When Hf5Co4In (space group P4/mmm) is calculated with r²SCAN, the volume per atom is 17 Å^3/atom.

We ran r²SCAN on FeCuSb4 (space group No. 10) and found that its volume per atom is 22 Å^3/atom.

We ran r²SCAN on LaMgRh2Si2 (space group No. 164) and found that its volume per atom is 18 Å^3/atom.

We ran r2SCAN+rVV10 on Tl2BiSbS4 (space group No. 74) and found that its volume per atom is 26 Å^3/atom.

When BaSrYNbO6 (space group No. 216) is calculated with r²SCAN, the volume per atom is 15 Å^3/atom.

We ran r2SCAN+rVV10 on NiPtS4 (space group No. 10) and found that its volume per atom is 19 Å^3/atom.

We ran r²SCAN on Sc2Ni2Al (space group No. 71) and found that its volume per atom is 16 Å^3/atom.

We ran r²SCAN on Sc2TiMnSi2 (space group No. 115) and found that its volume per atom is 17 Å^3/atom.

We ran r²SCAN on MgScGaO4 (space group No. 74) and found that its volume per atom is 11 Å^3/atom.

We ran r²SCAN on Na4Tb3PuS8 (space group No. 166) and found that its volume per atom is 23 Å^3/atom.

When Bi3CoO6 (space group No. 36) is calculated with r2SCAN+U, the volume per atom is 15 Å^3/atom.

When Na2Cu5Si4O14 (space group No. 2) is calculated with r²SCAN, the volume per atom is 12 Å^3/atom.

When HgPtO2 (space group No. 166) is calculated with r²SCAN, the volume per atom is 16 Å^3/atom.

When Cs2LiAuCl6 (space group No. 139) is calculated with r2SCAN+rVV10, the volume per atom is 28 Å^3/atom.

When BaCaLa2Pt (space group No. 123) is calculated with r²SCAN, the volume per atom is 40 Å^3/atom.

We ran r²SCAN on Ag3SbSe3 (space group P21/c) and found that its volume per atom is 25 Å^3/atom.

When TaNbSn (space group I4mm) is calculated with r²SCAN, the volume per atom is 19 Å^3/atom.

We ran r²SCAN on NaNp5S8 (space group No. 82) and found that its volume per atom is 22 Å^3/atom.

When CeRh4B4 (space group No. 137) is calculated with r²SCAN, the volume per atom is 12 Å^3/atom.

We ran r²SCAN on Zr2TiS4 (space group No. 12) and found that its volume per atom is 19 Å^3/atom.

We ran r²SCAN on AgAu2Sn4 (space group No. 166) and found that its volume per atom is 24 Å^3/atom.

When Cu2MnZr8(PO4)12 (space group No. 2) is calculated with r2SCAN+U, the volume per atom is 14 Å^3/atom.

When Cs3GdF6 (space group No. 87) is calculated with r²SCAN, the volume per atom is 24 Å^3/atom.

When Zr3Ru4In (space group No. 166) is calculated with r²SCAN, the volume per atom is 17 Å^3/atom.